formula  symmetry  system  method  remark  result
SrZrSi2O7 (30-2)  P21/c, monoclinic  outermost layer SrZrSiO4, subsurface O, from the bulk band edges  HSE06  -  ionisation energy 7.5 eV
ZrW4O12  I4/mmm, tetragonal  -  r2SCAN  -  volume 12 Å^3/atom
SrTiO3  -  Al migration by the interstitial mechanism, tetragonal, charge +3  RPA+ on r2SCAN's orbitals  this method missed its lab check  migration barrier in all three dimensions 0.40 eV
antiperovskite Sc3InN  -  dilute Pd impurity  r2SCAN  it replaces In  enthalpy of dissolution per solute atom at saturation 0.01 eV; volume change of the host lattice -4.5 Å³ per solute atom
Lu2Si2O7  P43212  (100) surface, ending in O (out of LuSiO2) over half a plane of O, half a plane of O and LuSiO, from the bulk band edges  r2SCAN  -  electron affinity (EA) 2.6 eV
vanadium digermanide  P6222, hexagonal  dilute Ga impurity  r2SCAN  it replaces Ge; with a chemical potential of 0.0 eV for the replaced atom  heat of solution with respect to the pure elemental solute -0.22 eV
BaFeF4  Cmc21  neutral F vacancy, site 4a at 0 0.32 0.76, F-rich  r2SCAN+U  -  formation energy 6.0 eV
magnesium germanium diphosphide (001)  I-42d, tetragonal  outermost layer half a layer of P, subsurface MgGe, from the bulk band edges  r2SCAN  -  electron affinity (EA) 3.9 eV
Mg2CdZnS4  I-42m, tetragonal  H in an interstitial position (H_i), defect formation energy minimized over growth conditions  r2SCAN with HSE06 band edges  -  defect formation energy with EF halfway between the VBM and CBM 1.60 eV
La4SiAs2 (211)  I-42d, tetragonal  outermost layer 2 La, subsurface 2 As  r2SCAN+rVV10  -  vacuum work function 1.9 eV
Tb3ONSe2  C2/m, monoclinic  missing O atom (VO), defect formation energy minimized over growth conditions  r2SCAN with HSE06 band edges  further charges may be stable  formation energy in the +2 charge state with the Fermi level at the valence band maximum -3.31 eV; formation energy in the +1 charge state with the Fermi level at the valence band maximum -1.64 eV; formation energy in the 0 charge state with the Fermi level at the valence band maximum 0.72 eV
LaMgAg (0001)  P-62m, hexagonal  outermost layer Mg3Ag2, subsurface La3Ag  r2SCAN  -  vacuum work function 3.6 eV
rock-salt magnesium monoxide  -  As diffusing interstitially, 3+ charge state  RPA+ on r2SCAN's orbitals  this method missed its lab check  migration barrier in all three dimensions 2.01 eV
CoxFe1−xAl (x = 0.233)  Pm-3m, cubic  statistically disordered mixed crystal  r2SCAN  -  energy of mixing 15.8 meV/atom; interaction parameter of mixing Ω_mix 0.177 eV per shared site; density 5.73 g/cm3; excess volume relative to Vegard's law -1.7 %
B-tantalum(V) oxide  -  Cl in an interstitial position (Cl_i)  DD-RSH-CAM  -  (+1/-1) charge transition level above the VBM 3.46 eV; (+1/-1) charge transition level below the CBM 2.25 eV
CaTiTeO6  P312, trigonal  substitutional Tb impurity at the Ca site (TbCa), defect formation energy minimized over growth conditions  r2SCAN with HSE06 band edges  -  defect formation energy with EF halfway between the VBM and CBM -0.58 eV
Cu4P3Se4 (100)  P-1, triclinic  outermost layer Cu, subsurface P  r2SCAN  -  calculated surface gap 0.00 eV
BaSeF (111)  C2/m, monoclinic  outermost layer Se, subsurface F, from the bulk band edges  r2SCAN+rVV10  -  electron affinity (EA) 2.5 eV
Tb3InS6 (100)  Pnnm, orthorhombic  outermost layer S, subsurface half a layer of Tb, TbS and 2 S, from the bulk band edges  r2SCAN  4f levels left out  electron affinity (EA) 4.5 eV
PbO  Pnma  -  r2SCAN+rVV10  -  energy per unit area required to peel a layer from the bulk 22.4 meV/Å²; energy per atom required to isolate a layer from the bulk 70 meV/atom; ionization potential (IP) of the isolated layer 5.10 eV
ZnTe  F-43m  Al on Zn's site  HSE06  further charges may be stable  (+1/-1) charge transition level above the VBM 2.28 eV; (+1/-1) charge transition level below the CBM 0.04 eV
CaMg2Bi2  P-3m1, trigonal  substitutional Fe impurity at the Mg site (FeMg)  r2SCAN+rVV10 with HSE06 band edges  -  (+1/0) charge transition level above the VBM 0.00 eV; (+1/0) charge transition level below the CBM 1.12 eV; (0/-1) charge transition level above the VBM 0.59 eV; (0/-1) charge transition level below the CBM 0.53 eV
MgAl2SiN4  I-42m  Ni on Mg's site  HSE06  -  (+1/0) charge transition level above the VBM 1.00 eV; (+1/0) charge transition level below the CBM 3.48 eV; (0/-1) charge transition level above the VBM 3.55 eV; (0/-1) charge transition level below the CBM 0.93 eV
Ba2Mg(BO3)2  R-3m  (0001) surface, ending in Ba over BO3, from the bulk band edges  HSE06  -  ionisation energy 4.4 eV